Computed values

InSc2YN4 in No. 160, biaxially strained by -1.2% in the (0001) plane / r2SCAN / electron effective mass 0.42 m0
VNi2Ca5O10 in No. 139 / r2SCAN / magnetic moment 0.17 Bohr magnetons per atom
NiPtCo6 in No. 187, uniaxially strained by +1.6% along [0001] / PBEsol / magnetic moment 1.36 Bohr magnetons per atom
Ga2YLaS6 in No. 123 / PBEsol / lattice parameter a 4.676 angstrom / unit-cell parameter c 9.332 angstrom / crystal density 4.553 g/cm^3 / average nearest-neighbor distance ⟨dNN⟩ 2.519 angstrom
Zn4S3Se in P3m1 / LDA+U / average volume per atom 19.4 Å3/atom
Hg2ClI in No. 107 / LDA / average volume per atom 29.1 Å3/atom
indium arsenide in No. 205 / PBEsol / bulk modulus 55 GPa [measured: InAs (F-43m): bulk modulus = 61 GPa]
Pt2GeSi in No. 51 / LDA (remark: doubtful: it includes the strain energy of another functional's geometry) / ΔHf -0.50 eV atom⁻¹
molybdenum disulfide, atomically thin sheet, uniaxial strain εyy = +0.8%, y in-plane and ⊥ shortest lattice vector / PBEsol / average nearest-neighbor distance ⟨dNN⟩ 2.391 angstrom / thickness d from the bottommost to the topmost atom 3.111 angstrom / shortest Mo nearest-neighbour distance 2.391 angstrom / maximum first-shell bond length around molybdenum 2.397 angstrom / transverse in-plane strain ε_trans -0.180 %
Ge3Si3N8 in No. 44 / LDA / static εr 13.9
Al2NiNb in No. 139 / MACE-MPA-0 (machine-learned potential) (remark: doubtful: it relaxed to a cell whose proportions differ from the given one's by over 8%) / ΔHf -0.17 eV atom⁻¹
anatase hafnium oxide / MACE-MPA-0 (machine-learned potential) / bulk modulus 165 GPa [measured: HfO2 (PbCl2 type, Pnma): bulk modulus = 340 GPa]
Zn3BeS4 in No. 156 / HSE06@PBE / computed bandgap 3.89 eV
thallium in No. 194, P = 1.5 GPa / PBE / computed bandgap 0.00 eV [measured: Tl (P63/mmc) at ambient pressure: band gap = 0 eV (a metal, no gap)]
VNiSi in F-43m / PBE / elastic Debye temperature θD 502.5 K
tantalum pentoxide in No. 55 / PBEsol / static εr 12.5 [measured: Ta2O5 (amorphous): static permittivity = 25]
BiFeSc2O6 in No. 146 / PBEsol / computed bandgap 0.95 eV
NiCo2Fe3 in No. 164 / EAM (force field) / average volume per atom 11.4 Å3/atom
Cu8HfSrGe2 in No. 65, -2.4% (010) biaxial strain, out-of-plane dimension fixed / PET-OMAD-S (machine-learned potential) / strain energy per atom 15.56 meV per atom / mean biaxial stress (tension positive) -7.709 GPa
Ni2FeMn in No. 47, biaxially strained by +1.6% in the (001) plane / PBEsol (remark: not the ground state) / average DOS within approximately ±0.2 eV of the Fermi level 1.293 states/eV per atom / mean carrier speed at the Fermi energy 2.253 10⁵ m/s / DOS spin polarization near EF 38.29 % / largest local magnetic moment (spin contribution) 2.321 Bohr magnetons / strain energy per atom 7.769 meV per atom / mean biaxial stress (tension positive) 6.513 GPa
GaIn2BiO6 in No. 146 / vdW-DF-cx (remark: doubtful: it includes the strain energy of another functional's geometry) / ΔHf -1.61 eV atom⁻¹
Nb2CaSr3O9 in No. 164 / r²SCAN+rVV10 / hole effective mass (harmonic mean over directions) 1.495 m0
Zr2HfN3 in No. 10 / WC / ΔHf -2.17 eV atom⁻¹
Al10CoTa in No. 148, -2.4% (0001) biaxial strain, out-of-plane dimension fixed / PBEsol / average nearest-neighbor distance ⟨dNN⟩ 2.656 angstrom / shortest Ta nearest-neighbour distance 2.748 angstrom / maximum first-shell bond length around tantalum 2.766 angstrom
zinc-blende beryllium oxide, biaxially strained by -0.8% in the (111) plane / WC / strain energy per atom 1.608 meV per atom / mean biaxial stress (tension positive) -4.566 GPa
AgRu2Nb in No. 225 / PET-MAD-S 1.6 (machine-learned potential) / arithmetic mean of the Voigt and Reuss shear moduli 59.70 GPa / Hill-averaged Young's modulus 163.6 GPa / single-crystal elastic constant C11 249.3 GPa / single-crystal elastic constant C12 190.1 GPa / single-crystal elastic constant C44 95.14 GPa / Hill-averaged Poisson ratio 0.370
BaYO3 in Imma / SevenNet-l3i5 (machine-learned potential) / lowest q = 0 optical phonon frequency ν_opt (minus sign if imaginary) 51.78 1/cm
KCuO in C2/c, at 2.5 GPa / HSE06 / computed Eg (direct) 3.109 eV
CoAuCs2F6 in No. 225, constrained to the Cs2AgCoF6 lattice / PBE / magnetic moment 0.30 Bohr magnetons per atom
WMoS3Se, sheet, +0.8% uniaxial strain in its plane, at right angles to a shortest lattice vector / PBE0@PBE (remark: doubtful) / EA 3.63 eV
AuMnSb in No. 129, constrained to the LiAuSb lattice / r²SCAN+rVV10 / magnetic moment 1.44 Bohr magnetons per atom
α-silicon nitride, uniaxially strained by +0.8% along [0001] / GFN1-xTB (tight binding) / strain energy per atom 0.631 meV per atom / applied uniaxial stress (σ > 0 for tension) 2.175 GPa